First-principles data

compound; space group; functional; result
AuPd2La6; Immm; DFT (r2SCAN); calculated band gap 0.00 eV
Cs2CdU3S8; R3m; r2SCAN+rVV10; "absolute local spin moment on U including SOC 1.78 μ_B; net spin moment μS from a spin-orbit calculation 5.66 μB per formula unit"
AlZn2Cu3; Cmmm; DFT (r2SCAN); "imaginary part of the dielectric constant due to interband transitions at 3 eV 16; imaginary part of the dielectric constant due to interband transitions at 5 eV 5.2"
Ni3SiB; C2/m; DFT (r2SCAN); elastic tensor component C46 28.7 GPa